Simulation summary

- a free-standing (112) film of 8 cation layers cut from tetragonal (P42/nmc) HfO2, indexed on a 3.6 × 3.6 × 5.2 Å cell, with 2 H2O taken up on each face per 36 Å² cell: r2SCAN+rVV10 (remark: not checked against measurements; it may have no barrier to the lower form; only metastable) formation energy relative to monoclinic P21/c bulk and gas-phase H2O at 0 K 185.9 meV per cation, excess energy over the most stable geometry identified for the same slab 78 meV per cation
- free-standing (010) slab of nonpolar orthorhombic (Pbcn) ZrO2 with 6 cation layers, hkl in the 5.0 × 5.6 × 5.2 Å cell setting, 1 H2O/26 Å² adsorbed on each face: HSE06 on r2SCAN+rVV10 geometries (remark: not checked against measurements; the Pbcn crystal isn't quite a minimum; it may have no barrier to the lower form; only metastable) formation energy relative to monoclinic P21/c bulk and gas-phase H2O at 0 K 250.0 meV per cation
- a free-standing (011) film of 8 cation layers cut from non-polar orthorhombic (Pbcn) Hf0.5Zr0.5O2, indexed on a 4.9 × 5.7 × 5.2 Å cell, Hf and Zr in alternate planes, with 3 H2O taken up on each face per 38 Å² cell: one-shot HSE06 on r2SCAN+rVV10 orbitals and geometries (remark: not checked against measurements) formation energy relative to monoclinic P21/c bulk and gas-phase H2O at 0 K 67.5 meV per cation, parent bulk phase energy with the monoclinic (P21/c) bulk set to zero 82.2 meV per cation